1. ScMg5Rh6 (space group Cmmm, No. 65): r²SCAN reflectance (450 nm) 50 %, reflectance (550 nm) 55 %, reflectance (633 nm) 54 %, reflectance (650 nm) 54 %
2. KNp2Se6 (space group Immm, No. 71): r2SCAN+rVV10 reflectance (450 nm) 25 %, reflectance (550 nm) 23 %, reflectance (633 nm) 21 %, reflectance (650 nm) 21 %